{"formula": "dolomite-type BaTi(BO3)2", "sg": "R-3", "xc": "r²SCAN", "strongest Raman line [cm-1]": 1233, "strongest Raman line percent of area": 34, "strongest Raman line efficiency [×10⁻⁹ per cm per sr]": 250, "total Raman efficiency [×10⁻⁹ per cm per sr]": 750, "mean electronic permittivity": 3.82}
{"formula": "NaAlSi2O6 jadeite", "xc": "r²SCAN", "isochoric specific heat at 298 K [J/(g K)]": 0.787}
{"formula": "chalcopyrite AgInSe2", "sg": "I-42d", "xc": "r²SCAN", "band edge's slope at 300 K (conduction edge at a fixed lattice) [meV/K]": 0.00, "band edge's zero point shift (conduction edge at a fixed lattice) [meV]": -11, "band edge's shift at 300 K (conduction edge at a fixed lattice) [meV]": -8}
{"formula": "double perovskite Ca2ScNbO6", "case": "holes in the valence band", "xc": "HSE06 with spin–orbit coupling", "Seebeck coefficient at 600 K (doping 1e+18 per cm³) [μV/K]": 862, "Seebeck coefficient at 600 K (doping 1e+19 per cm³) [μV/K]": 664, "Seebeck coefficient at 600 K (doping 1e+20 per cm³) [μV/K]": 466, "Seebeck coefficient at 600 K (doping 1e+21 per cm³) [μV/K]": 274}